| formula | space group | system | theory | remark | surface formation energy [J m⁻²] |
|---|---|---|---|---|---|
| Pb6S5Se | C2/m | (100) surface, 12.8 Å film | PET-OMat-S (machine-learned potential) | - | 0.27 |
| CaCo2As2 (calcium cobalt arsenide) | I4/mmm, no. 139 | (101)-oriented surface, film 11.0 angstroms in thickness | PET-OMat-S (machine-learned potential) | - | 0.88 |
| Ca2Zn2S3Se | P3m1 | (11-20) surface, 6.3 Å film | r2SCAN | doubtful: it includes the strain energy of another functional's geometry | 0.41 |
| rock-salt PbSe | Fm-3m | (001) surface, 12.2 Å film | SevenNet-0 (machine-learned potential) | - | 0.13 |